First-principles data

1. NbSeTe, nanosheet, two monolayers in the same orientation, selenium above tellurium: PBE+D3(BJ) calculated band gap 0.00 eV
2. InGaO2, sheet, two layers, turned 180°, O over O: GGA-PBE (remark: doubtful: the smearing may have much effect on the result) E$_{vac}$ − E$_{CBM}$ 7.10 eV
3. ZrNbCN in P4mm, 2 + 2 superlattice: GGA-PBE K$_0$ 258 GPa
4. cadmium chloride, nanosheet: HSE06@PBE E$_{vac}$ − E$_{CBM}$ 3.61 eV
5. trigonal HfZrCN in P3m1, m/n superlattice, m = 2, n = 2: PET-MAD-S 1.6 (machine-learned potential) Voigt–Reuss–Hill shear modulus 137.8 GPa, Hill Young's modulus E$_H$ 339.5 GPa, maximum zone-centre vibrational frequency of the computational cell 692.5 1/cm
6. PtSe2, sheet, two layers, turned 180°, Se over a deeper Se: PBE+D3(BJ) (remark: doubtful) ionisation energy 4.91 eV
7. HgZnSeTe in R3m: PET-OMat-S (machine-learned potential) heat of formation -0.36 eV per atom
8. monoclinic HfTiTaNbN$_4$ in P2, m/n superlattice, m = 2, n = 2: LAK calculated band gap 0.00 eV
9. tetragonal Ag$_2$InGaSe$_4$ in I$\bar{4}$, m/n superlattice, m = 3, n = 3: GGA-PBEsol mean atomic volume 25.8 Å³/atom
10. Hf2Zr2H7O in Pm, 2 + 2 superlattice: GGA-PBE (remark: doubtful) DOS near E$_F$ (about ±0.4 eV) 0.289 states/eV per atom
11. YCl, sheet, two layers, turned 180°, Cl over Y: r²SCAN WF 4.81 eV
12. Fe2CoPt3Rh2 in Pmm2: GGA-PBE heat of formation -0.14 eV per atom
13. MoSe2, sheet, two layers, parallel, Se over Mo: r2SCAN+rVV10 (remark: doubtful) E$_{vac}$ − E$_{CBM}$ 4.07 eV
14. rhombohedral lithium niobate in R3c: GGA-PBEsol (remark: doubtful) conduction-band effective mass 1.46 m_0
15. SbGaSe$_2$S, nanosheet, double layer, interlayer rotation 180°, Se at the Sb top site: LDA interlayer binding energy of the bilayer 0.212 J/m²
16. ordered TiTa0.5Nb0.5Cu2 in P4/mmm, no. 123: r²SCAN mean atomic volume 14.6 Å³/atom
17. trigonal Ga$_3$AsSb$_2$ in P3m1: r²SCAN mean atomic volume 26.8 Å³/atom
18. Sn4TeSeS6 in C2, 2 + 2 superlattice: r²SCAN (remark: doubtful) reciprocal of the direction-averaged inverse hole effective mass 2.330 m_0
19. FePt2Cu in P4/mmm: GGA-PBE (remark: not the ground state) D$_{calc}$ 15.07 g/cm³, mean NN distance 2.669 angstrom, a 3.960 angstrom, length of lattice vector c 3.579 angstrom, mean Cu–neighbor distance (12 nearest neighbors) 2.713 angstrom [experiment: density 15.6 g/cm³ (tulameenite, calculated from lattice constants, X-ray cell), a = 3.891, c = 3.577 Å (tulameenite)]
20. hexagonal TaNbCN in P$\bar{6}$m2, m/n superlattice, m = 4, n = 4: GGA-PBEsol D$_{calc}$ 11.35 g/cm³, mean NN distance 2.219 angstrom, a 2.978 angstrom, length of lattice vector c 22.86 angstrom, mean N–neighbor distance (6 nearest neighbors) 2.235 angstrom, mean C–neighbor distance (6 nearest neighbors) 2.236 angstrom
21. trigonal Al$_2$B$_2$N$_2$AsP in P3m1, m/n superlattice, m = 1, n = 1: RPBE reciprocal of the direction-averaged inverse hole effective mass 0.325 m_0
22. orthorhombic SnPbSSe in Pmn2$_1$, m/n superlattice, m = 4, n = 4: rVV10 D$_{calc}$ 6.405 g/cm³, mean NN distance 2.860 angstrom, a 4.265 angstrom, lattice parameter b 24.13 angstrom, length of lattice vector c 4.401 angstrom, mean Sn–neighbor distance (3 nearest neighbors) 2.809 angstrom
23. tetragonal Cs$_2$Sn$_2$IBr$_4$Cl in P4/mmm, m/n superlattice, m = 1, n = 1: PET-OMat-S (machine-learned potential) mean atomic volume 41.7 Å³/atom
24. PdIr in P-6m2, 3 + 3 superlattice: MS2 DOS near E$_F$ (about ±0.4 eV) 1.484 states/eV per atom